Calculated properties

Formula  Case  Method  Remark  Result
elementary step SiH$_{2}$I$_{2}$* → SiH$_{2}$I* + I* on the Si termination of CoSi$_{2}$(111) at 9.0 nm⁻² Cl precoverage  simulation cell of 1.12 nm² in the surface plane  RPBE//rev-vdW-DF2  the surface itself rearranges; may include a further rebuilding of the surface; only an estimate, as no saddle converged; the reactant is unbound in this method, so this means little; the top lies below the separated reactants or products  activation barrier from the adsorbed reactant 2.81 eV
amorphous Ga-Zn oxide (Ga:Zn = 2:1)  Ga atom (bonded to 4 O; 3.33 Å from the defect) at interstitial H (charge -1; as H on metal; nearest metals Ga at 1.5 Å, Ga at 3.3 Å, Zn at 3.3 Å, Ga at 3.3 Å and Ga at 3.4 Å)  HSE06 on r2SCAN geometries  such values missed their lab check; a learned potential made the glass; usually not the lowest form at this charge; includes a lasting rearrangement of the glass  quadrupole coupling C_Q of ⁷¹Ga 8.1 MHz
single NO molecule on a suspended graphene membrane with a nanopore left by one missing six-membered ring and 6 oxygen atoms replacing the rim carbons  at the penetration transition state  r2SCAN+rVV10  -  widening of the opening (mean in-plane move of the nearest atoms away from the guest) 0.01 Å; largest displacement of an atom of the sheet 0.01 Å; deformation energy of the sheet 0.00 eV; net spin moment 1 μB
reaction Rh(EtCp)(chd)* → Rh(cyclo[C(CHCH3)CHCHCHCH])(chd)* + H* on Rh(111) precovered with 7.6 O per nm²  1.57 nm² cell, chd: 1,3-cyclohexadiene  r2SCAN+rVV10//rev-vdW-DF2  the same calculation in rev-vdW-DF2 missed its lab check on clean surfaces' barriers; the layer has a lower arrangement that the search missed; the barrier may be too high, as the path starts above the reactants' lowest state; counts from the reactant's rearranged layer; the top may be too high, as its layer is in a higher form than the reactant's; the search may have missed a lower arrangement of the layer; the slab's lower magnetic state isn't used; it binds differently on the clean surface  energy of the transition state less that on the clean surface, both relative to the gas 0.42 eV